DFT results

Formula	System	Method	Remark	Result
amorphous GeO2 network	one N2 molecule	transition-state theory on r²SCAN+rVV10	not checked against measurements; a learned potential made the glass; uncertain by an order of magnitude or more; a real film may be far more permeable; in some cells the top is approximate, as no saddle converged	log10 permeability in mol/(m s Pa) at 25 °C (dilute-gas limit, median of 5 cells) -27.0; log10 permeability in mol/(m s Pa) at 200 °C (dilute-gas limit, median of 5 cells) -22.6; log10 permeability in mol/(m s Pa) at 400 °C (dilute-gas limit, median of 5 cells) -20.3
amorphous Ta2O5 network	one Kr atom, at one cell's bottleneck, in a ring of 6 Ta and 6 O atoms, centred 1.67 Å from the nearest atom of the undisturbed glass, closest contact Kr to O 2.55 Å	transition-state theory on r²SCAN+rVV10	not checked against measurements; a learned potential made the glass; bonds of the glass change; the energy may include a settling of the glass; uncertain by an order of magnitude or more; a real film may be far more permeable	log10 of that cell's dilute-gas permeability in mol/(m s Pa) at 25 °C -72.9; log10 of that cell's dilute-gas permeability in mol/(m s Pa) at 200 °C -51.3; log10 of that cell's dilute-gas permeability in mol/(m s Pa) at 400 °C -40.4
amorphous TiSi2O6 network	one He atom, at one cell's bottleneck, in a ring of 3 Ti, 4 Si and 7 O atoms, centred 2.07 Å from the nearest atom of the undisturbed glass, closest contact He to O 2.25 Å	transition-state theory on r²SCAN+rVV10	not checked against measurements; a learned potential made the glass; uncertain by an order of magnitude or more; a real film may be far more permeable	log10 of that cell's dilute-gas permeability in mol/(m s Pa) at 25 °C -17.8; log10 of that cell's dilute-gas permeability in mol/(m s Pa) at 200 °C -16.1; log10 of that cell's dilute-gas permeability in mol/(m s Pa) at 400 °C -15.2; log10 of that cell's dilute-gas permeability in mol/(m s Pa) at 900 °C -14.2
amorphous Y2O3 network	one triplet O2 molecule	transition-state theory on r²SCAN on r²SCAN+rVV10 geometries	not checked against measurements; a learned potential made the glass; the search can miss sites where the gas takes an electron or reacts; for the intact gas, which may also react with the glass; may be too low, as a cell with no path isn't counted; uncertain by an order of magnitude or more; a real film may be far more permeable; in some cells the gas reacts beyond the saddle, or the gas is partly an ion, which semilocal DFT favours, or some of the gas's spin passes to the glass, or a lower path may be missing, or the top is approximate, as no saddle converged, or counted from a lower form of the glass, or one of the path's saddles is unconfirmed, so the barrier may be too low, or the barrier is only a lower bound for its path	log10 permeability in mol/(m s Pa) at 25 °C (dilute-gas limit, median of 3 cells) -64.4; log10 permeability in mol/(m s Pa) at 200 °C (dilute-gas limit, median of 3 cells) -46.6; log10 permeability in mol/(m s Pa) at 400 °C (dilute-gas limit, median of 3 cells) -37.5
amorphous ZrO2 network	one triplet O2 molecule	transition-state theory on r²SCAN on r²SCAN+rVV10 geometries	not checked against measurements; a learned potential made the glass; the search can miss sites where the gas takes an electron or reacts; for the intact gas, which may also react with the glass; uncertain by an order of magnitude or more; a real film may be far more permeable; in some cells the gas reacts beyond the saddle, or a lower path may be missing, or the gas is partly an ion, which semilocal DFT favours, or some of the gas's spin passes to the glass, or a structure isn't fully relaxed, or the top is approximate, as no saddle converged, or one of the path's saddles is unconfirmed, so the barrier may be too low	log10 permeability in mol/(m s Pa) at 25 °C (dilute-gas limit, median of 5 cells) -90.6; log10 permeability in mol/(m s Pa) at 200 °C (dilute-gas limit, median of 5 cells) -63.1; log10 permeability in mol/(m s Pa) at 400 °C (dilute-gas limit, median of 5 cells) -49.1
regular-density glassy SiO2 (structure created by bond switching)	one HCl molecule	transition-state theory on r²SCAN on r²SCAN+rVV10 geometries	not checked against measurements; the glass is a bond-switching model; uncertain by an order of magnitude or more; a real film may be far more permeable; in some cells the gas only turns or shifts at the saddle, or the top is approximate, as no saddle converged	log10 permeability in mol/(m s Pa) at 200 °C (dilute-gas limit, median of 5 cells) -30.0; log10 permeability in mol/(m s Pa) at 400 °C (dilute-gas limit, median of 5 cells) -25.7; log10 permeability in mol/(m s Pa) at 900 °C (dilute-gas limit, median of 5 cells) -21.2
amorphous GeSe2 network	one HCl molecule	transition-state theory on PBE0-D3(BJ) on r²SCAN+rVV10 geometries	not checked against measurements; a learned potential made the glass; uncertain by an order of magnitude or more; a real film may be far more permeable; in some cells the gas only turns or shifts at the saddle, or the barrier is only a lower bound for its path, or a lower path may be missing, or the top is approximate, as no saddle converged, or one of the path's saddles is unconfirmed, so the barrier may be too low	log10 permeability in mol/(m s Pa) at 200 °C (dilute-gas limit, median of 5 cells) -20.2; log10 permeability in mol/(m s Pa) at 400 °C (dilute-gas limit, median of 5 cells) -18.7
amorphous Sc2O3 network	one Kr atom, at one cell's bottleneck, in a ring of 5 Sc and 5 O atoms, centred 0.7 Å from the nearest atom of the undisturbed glass, closest contact Kr to Sc 2.52 Å	transition-state theory on r²SCAN+rVV10	not checked against measurements; a learned potential made the glass; bonds of the glass change; counted from a lower form of the glass; one of the path's saddles is unconfirmed, so the barrier may be too low; a lower path may be missing; uncertain by an order of magnitude or more; a real film may be far more permeable	log10 of that cell's dilute-gas permeability in mol/(m s Pa) at 25 °C -124.7; log10 of that cell's dilute-gas permeability in mol/(m s Pa) at 200 °C -84.0; log10 of that cell's dilute-gas permeability in mol/(m s Pa) at 400 °C -63.4